DFT results

We ran HSE06 hybrid DFT on Ni8Pt [#139] and found that its calculated band-gap energy is 0.00 eV. When Nb2HfTe6 [#12] is calculated with rVV10, the bulk modulus is 36 GPa. When a neutral N interstitial (N(i)) in TaHfCa2N4 [#10] (32-atom cell, from the pure elements) is calculated with r²SCAN+D3(BJ), the formation energy is 2.67 eV. We ran r2SCAN meta-GGA on a nanosheet of In6TeS2Se3 [#8] (1 layer) and found that its electron effective mass m* is 0.22 m_0. When Ta2NbTi2C5 [#166] is calculated with HSEsol, the D(E) averaged from about 0.4 eV below to about 0.4 eV above E_F is 0.236 states/eV per atom. When a nanosheet of 3R-tungsten disulphide (1 layer) is calculated with PET-MAD-S 1.6+D3(BJ) (machine-learned potential), the cleavage energy E_cl is 0.51 J/m^2. When Ge incorporated on the Al sublattice (GeAl) in Al4Fe8U [#12] (1 in 8) is calculated with GGA-PBEsol (remark: doubtful), the D(E) averaged from about 0.4 eV below to about 0.4 eV above E_F is 1.094 states/eV per atom, the spin polarisation of the electronic states near the Fermi level is -21.05 %, the net spin magnetization integrated over the cell is 21.82 Bohr magnetons and the largest atomic spin magnetic moment is 1.758 Bohr magnetons. When a (0001) film of Co3Pd (about 8 Å thick) is calculated with TM, the D(E) averaged from about 0.2 eV below to about 0.2 eV above E_F is 0.728 states/eV per atom, the spin polarisation of the electronic states near the Fermi level is -64.37 % and the largest atomic spin magnetic moment is 1.877 Bohr magnetons. We ran r2SCAN meta-GGA on a neutral Fe vacancy in elpasolite-type K2LiFeF6 [Fm-3m] (40-atom cell) and found that its mean outward relaxation of the nearest neighbours around the defect is 0.325 Å and its largest atomic shift in the host crystal is 0.325 Å. When Zn5Au2Ir [#139] is calculated with MACE-MPA-0 (machine-learned potential), the heat of formation is -0.20 eV/atom. When rhodium sesquisulfide(0 1 0) [#60] (6.0 Å film) is calculated with HISS, the E_vac − E_VBM is 6.21 eV. When the (11-20) surface of GdTlTe2 [R-3m] (8.8 Å film) is calculated with mBEEF, the surface energy is 0.41 J/m^2. We ran GGA-PBEsol on Au3Mn(0001) [#194] (11.7 Å film) (remark: not the ground state) and found that its D(E) averaged from about 0.2 eV below to about 0.2 eV above E_F is 0.418 states/eV per atom and its largest atomic spin magnetic moment is 4.250 Bohr magnetons. When Pb incorporated on the Ge sublattice (PbGe) in GaFe6Ge [#123] (1 in 4) is calculated with r2SCAN meta-GGA, the D(E) averaged from about 0.4 eV below to about 0.4 eV above E_F is 0.486 states/eV per atom, the spin polarisation of the electronic states near the Fermi level is -15.56 %, the net spin magnetization integrated over the cell is 59.95 Bohr magnetons and the largest atomic spin magnetic moment is 2.628 Bohr magnetons. We ran DFT-LDA on a neutral Sr monovacancy (VSr) in CaSrSi [#216] (24-atom cell) (remark: doubtful: the moment doesn't fit the electron count, so bands are partly filled on this k-mesh) and found that its net spin magnetization integrated over the cell is 1.843 Bohr magnetons and its largest atomic spin magnetic moment is 0.085 Bohr magnetons. When Ni10Sc8YLa [#139] is calculated with MACE-MPA-0 (machine-learned potential), the G_VRH is 37.90 GPa, the E_VRH is 100.9 GPa, the ω_max(Γ) of the simulation cell is 233.7 cm-1, the ΔE_mix vs. P4/mmm YSc4Ni5 and P4/mmm LaSc4Ni5 is 5.744 meV atom⁻¹, the Poisson's ratio (Hill) is 0.331 and the aggregate compressional wave velocity V_P is 5.098 km/s. We ran SCAN on HgK2SiTe4 [#121] and found that its calculated width of the largest electronic gap close to E_F is 0.994 eV and its calculated E_gap (HOMO-LUMO) is 0.994 eV. We ran GGA-PBEsol on Cr2Ti2CN3(11-20) [#166] (4.4 Å film) and found that its mean nearest-neighbour (NN) spacing is 1.979 Å, its slab thickness between the outermost nuclei is 3.090 Å and its smallest interatomic separation is 1.891 Å. We ran GGA-PBEsol on SrZn2AlSi [I4mm] and found that its D(E) averaged from about 0.4 eV below to about 0.4 eV above E_F is 0.242 states/eV per atom. When PbCdCs2O4 [#10] is calculated with MACE-MPA-0 (machine-learned potential), the θ_D from elastic constants is 254.9 K. When the (010) surface of InAl2B2As5 [Cm] (7.5 Å film) is calculated with BEEF-vdW (remark: doubtful: it includes the strain energy of another functional's geometry), the surface energy is 0.58 J/m^2. When a neutral Ni monovacancy (v(Ni)) (site 2 of 3) in Ni5V [#65] (36-atom cell, Ni-rich) is calculated with MACE-MPA-0 (machine-learned potential), the formation energy is 1.68 eV. When a neutral C monovacancy (VC) (site 2 of 4) in Ti5NbC6 [#10] (24-atom cell) is calculated with r2SCAN meta-GGA, the D(E) averaged from about 0.4 eV below to about 0.4 eV above E_F is 0.250 states/eV per atom. When Ta substituting for Ti (next to 8 Fe) in Ti4Fe3Ni [Pmmm] (1 in 16) is calculated with GGA-PBEsol, the substitutional energy is 0.54 eV.